With PBE, we obtain for DyIr2Sb in P63/mmc a ΔHf of -0.55 eV per atom.